* aqueous conversion of [MoO2(C2H4NO2)(C2H5NO2)(OH)] (distorted octahedral, singlet, ligand bound by 1 amine N and 2 carboxyl O, protonated at amine N) to [MoO2(C2H5NO2)2(OH)2] (octahedral, singlet, ligand bound by 2 carboxyl O, protonated at amine N ×2), balanced by liquid water; ligand, in any protonation state: glycinate: ωB97M-V/SMD//B3LYP-D4 with no outer waters (remark: not checked against measurements) standard Gibbs energy change (ΔG°, 25 °C) 34.0 kJ mol⁻¹
* the aqueous conversion of [Mn(C3H4N2)(H2O)5]²⁺ (octahedral, sextet, ligand bound by 1 ring N, protonated at ring N) to [Mn(C3H4N2)(H2O)4]²⁺ (trigonal bipyramidal, sextet, ligand bound by 1 ring N, protonated at ring N), balanced by liquid water; ligand, in any protonation state: imidazole: LC-ωPBE-D3(BJ)/SMD//B3LYP-D4 with no outer waters (remark: not checked against measurements) standard Gibbs energy change (ΔG°, 25 °C) 5.0 kJ mol⁻¹
* aqueous conversion of [Ru(N2H4)(H2O)5]³⁺ (octahedral, doublet, ligand bound by 1 amine N) to [Ru(N2H5)(OH)(H2O)4]³⁺ (octahedral, doublet, ligand bound by 1 amine N, protonated at amine N), balanced by liquid water; ligand, in any protonation state: hydrazine: ωB97M-V/SMD//B3LYP-D4 with no outer waters (remark: not checked against measurements) standard Gibbs energy change (ΔG°, 25 °C) -9.4 kJ mol⁻¹
* aqueous conversion of [Ga(C3H6NO2)(H2O)4]²⁺ (octahedral, singlet, ligand bound by 1 amine N and 1 carboxyl O) to [Ga(C3H7NO2)(OH)(H2O)3]²⁺ (octahedral, singlet, ligand bound by 2 carboxyl O, protonated at amine N), balanced by liquid water; ligand, in any protonation state: L-alaninate: ωB97M-V/SMD//B3LYP-D4 with no outer waters (remark: not checked against measurements) standard Gibbs energy change (ΔG°, 25 °C) 15.5 kJ mol⁻¹
* aqueous conversion of [MnCl(OH)(H2O)4] (octahedral, sextet) to [MnCl(OH)(H2O)3] (trigonal bipyramidal, sextet), mass-balanced with liquid-phase water: PBE0-D3(BJ)/SMD//B3LYP-D4 with no outer waters (remark: not checked against measurements; a structure keeps a stray imaginary mode) standard Gibbs energy change (ΔG°, 25 °C) -17.3 kJ mol⁻¹
* the aqueous conversion of [Ga(C2H3N3)(OH)(H2O)4]²⁺ (octahedral, singlet, ligand bound by 1 ring N, protonated at ring N) to [Ga(C2H3N3)(OH)(H2O)3]²⁺ (trigonal bipyramidal, singlet, ligand bound by 1 ring N, protonated at ring N), balanced by liquid water; ligand, in any protonation state: 1,2,3-triazole: ωB97M-V/SMD//B3LYP-D4 with no outer waters (remark: not checked against measurements) standard Gibbs energy change (ΔG°, 25 °C) 17.1 kJ mol⁻¹
* the aqueous conversion of [Sb(H2PO4)(OH)2(H2O)2] (roughly square pyramidal, singlet, ligand bound by 1 phosphoryl O, protonated at phosphoryl O ×2) to [Sb(H2PO4)(OH)2] (trigonal pyramidal, singlet, ligand bound by 1 phosphoryl O, protonated at phosphoryl O ×2), balanced by liquid water; ligand, in any protonation state: phosphate: r²SCAN-D4/SMD//B3LYP-D4 with no outer waters (remark: not checked against measurements) standard Gibbs energy change (ΔG°, 25 °C) -1.2 kJ mol⁻¹
* aqueous conversion of [Ru(SO4)2(H2O)4]⁻ (octahedral, doublet, ligand bound by 2 sulfuryl O) to [Ru(SO4)2(H2O)3]⁻ (octahedral, doublet, ligand bound by 3 sulfuryl O), balanced by liquid water; ligand, in any protonation state: sulfate: LC-ωPBE-D3(BJ)/SMD//B3LYP-D4 with no outer waters (remark: not checked against measurements) standard Gibbs energy change (ΔG°, 25 °C) 15.7 kJ mol⁻¹
* aqueous conversion of [TaO(C6H4O2)(OH)2(H2O)]⁻ (distorted octahedral, singlet, ligand bound by 2 phenolic O) to [TaO(C6H4O2)(OH)2]⁻ (square pyramidal, singlet, ligand bound by 2 phenolic O), balanced by liquid water; ligand, in any protonation state: catecholate: PBE0-D3(BJ)/SMD//B3LYP-D4 with no outer waters (remark: not checked against measurements) standard Gibbs energy change (ΔG°, 25 °C) 1.7 kJ mol⁻¹
* aqueous conversion of [BiF2(OH)(H2O)2] (distorted square pyramidal, singlet) to [BiF2(OH)] (trigonal pyramidal, singlet), mass-balanced with liquid-phase water: r²SCAN-D4/SMD//B3LYP-D4 with no outer waters (remark: not checked against measurements) standard Gibbs energy change (ΔG°, 25 °C) -4.0 kJ mol⁻¹
* the aqueous conversion of [Cu(NH3)(OH)(H2O)3]⁺ (square pyramidal, doublet) to [Cu(NH3)(OH)(H2O)4]⁺ (octahedral, doublet), balanced by liquid water: r²SCAN-D4/SMD//B3LYP-D4 with no outer waters (remark: not checked against measurements) standard Gibbs energy change (ΔG°, 25 °C) 8.3 kJ mol⁻¹
* aqueous conversion of [Ta(C4H4O6)(OH)3(H2O)] (distorted octahedral, singlet, ligand bound by 1 alcohol O and 1 carboxyl O, protonated at alcohol O and carboxyl O) to [Ta(C4H4O6)(OH)3(H2O)2] (pentagonal bipyramidal, singlet, ligand bound by 1 alcohol O and 1 carboxyl O, protonated at alcohol O and carboxyl O), balanced by liquid water; ligand, in any protonation state: L-tartrate: PBE0-D3(BJ)/SMD//B3LYP-D4 with no outer waters (remark: not checked against measurements) standard Gibbs energy change (ΔG°, 25 °C) 37.8 kJ mol⁻¹
* aqueous conversion of [Cu(C2H3O2)(H2O)5]⁺ (octahedral, doublet, ligand bound by 1 carboxyl O) to [Cu(C2H3O2)(H2O)4]⁺ (square pyramidal, doublet, ligand bound by 1 carboxyl O), balanced by liquid water; ligand, in any protonation state: acetate: LC-ωPBE-D3(BJ)/SMD//B3LYP-D4 with no outer waters (remark: not checked against measurements) standard Gibbs energy change (ΔG°, 25 °C) -5.4 kJ mol⁻¹
* aqueous conversion of [MoCl3(OH)2(H2O)]⁻ (octahedral, triplet) to [MoOCl3(H2O)]⁻ (square pyramidal, singlet), mass-balanced with liquid-phase water: PBE0-D3(BJ)/SMD//B3LYP-D4 with no outer waters (remark: not checked against measurements) standard Gibbs energy change (ΔG°, 25 °C) 22.5 kJ mol⁻¹
* aqueous conversion of [WO2(C4H3O6)(OH)(H2O)]²⁻ (distorted octahedral, singlet, ligand bound by 1 alcohol O and 1 carboxyl O, protonated at alcohol O) to [WO2(C4H3O6)(OH)]²⁻ (octahedral, singlet, ligand bound by 1 alcohol O and 2 carboxyl O, protonated at alcohol O), balanced by liquid water; ligand, in any protonation state: L-tartrate: ωB97M-V/SMD//B3LYP-D4 with no outer waters (remark: not checked against measurements) standard Gibbs energy change (ΔG°, 25 °C) -15.7 kJ mol⁻¹
* the aqueous conversion of [MoO3(H3SiO4)]⁻ (tetrahedral, singlet, ligand bound by 1 O, protonated at O ×3) to [MoO3(H3SiO4)(H2O)]⁻ (trigonal bipyramidal, singlet, ligand bound by 1 O, protonated at O ×3), balanced by liquid water; ligand, in any protonation state: silicate: ωB97M-V/SMD//B3LYP-D4 with 12 explicit outer waters and a learned potential's vibrations (remark: not checked against measurements; unsure by about 10 kJ/mol) standard Gibbs energy change (ΔG°, 25 °C) 1.0 kJ mol⁻¹
* the aqueous conversion of [SbF2(OH)3]²⁻ (roughly square pyramidal, singlet) to [SbOF2(OH)]²⁻ (seesaw, singlet), balanced by liquid water: PBE0-D3(BJ)/SMD//B3LYP-D4 with no outer waters (remark: not checked against measurements) standard Gibbs energy change (ΔG°, 25 °C) 15.8 kJ mol⁻¹
* the aqueous conversion of [Ti(HPO4)(OH)3(H2O)2]⁻ (distorted octahedral, singlet, ligand bound by 1 phosphoryl O, protonated at phosphoryl O) to [Ti(HPO4)(OH)3(H2O)]⁻ (octahedral, singlet, ligand bound by 2 phosphoryl O, protonated at phosphoryl O), balanced by liquid water; ligand, in any protonation state: phosphate: ωB97M-V/SMD//B3LYP-D4 with no outer waters (remark: not checked against measurements) standard Gibbs energy change (ΔG°, 25 °C) -8.1 kJ mol⁻¹
* aqueous conversion of [Sc(C2O4)(H2O)5]⁺ (capped trigonal prismatic, singlet, ligand bound by 2 carboxyl O) to [Sc(C2O4)(H2O)6]⁺ (square antiprismatic, singlet, ligand bound by 2 carboxyl O), balanced by liquid water; ligand, in any protonation state: oxalate: r²SCAN-D4/SMD//B3LYP-D4 with no outer waters (remark: not checked against measurements) standard Gibbs energy change (ΔG°, 25 °C) 8.8 kJ mol⁻¹
* the aqueous conversion of [WO(C4H4O6)(OH)2(H2O)] (distorted octahedral, singlet, ligand bound by 1 alcohol O and 1 carboxyl O, protonated at alcohol O and carboxyl O) to [WO(C4H4O6)(OH)2] (octahedral, singlet, ligand bound by 1 alcohol O, 1 alcohol OH and 1 carboxyl O, protonated at carboxyl O and coordinated alcohol O), balanced by liquid water; ligand, in any protonation state: L-tartrate: ωB97M-V/SMD//B3LYP-D4 with no outer waters (remark: not checked against measurements) standard Gibbs energy change (ΔG°, 25 °C) 7.6 kJ mol⁻¹
* aqueous conversion of [GeCl2(OH)2(H2O)] (trigonal bipyramidal, singlet) to [GeCl2(OH)2] (tetrahedral, singlet), mass-balanced with liquid-phase water: PBE0-D3(BJ)/SMD//B3LYP-D4 with no outer waters (remark: not checked against measurements) standard Gibbs energy change (ΔG°, 25 °C) -21.6 kJ mol⁻¹
* aqueous conversion of [VO(OH)2(H2O)2] (trigonal bipyramidal, doublet) to [V(OH)4] (tetrahedral, doublet), mass-balanced with liquid-phase water: ωB97M-V/SMD//B3LYP-D4 with no outer waters (remark: not checked against measurements) standard Gibbs energy change (ΔG°, 25 °C) 20.9 kJ mol⁻¹
* aqueous conversion of [WO2(C6H5O7)(OH)]²⁻ (distorted octahedral, singlet, ligand bound by 1 alcohol O and 2 carboxyl O, protonated at carboxyl O) to [WO2(C6H5O7)(OH)(H2O)]²⁻ (octahedral, singlet, ligand bound by 1 alcohol O and 1 carboxyl O, protonated at carboxyl O), balanced by liquid water; ligand, in any protonation state: citrate: ωB97M-V/SMD//B3LYP-D4 with no outer waters (remark: not checked against measurements) standard Gibbs energy change (ΔG°, 25 °C) 28.9 kJ mol⁻¹
* aqueous conversion of [Cr(C2H7NO)(H2O)5]³⁺ (octahedral, quartet, ligand bound by 1 alcohol O, protonated at amine N) to [Cr(C2H7NO)(H2O)4]³⁺ (octahedral, quartet, ligand bound by 1 alcohol OH and 1 amine N, protonated at coordinated alcohol O), balanced by liquid water; ligand, in any protonation state: ethanolamine: r²SCAN-D4/SMD//B3LYP-D4 with no outer waters (remark: not checked against measurements) standard Gibbs energy change (ΔG°, 25 °C) 11.3 kJ mol⁻¹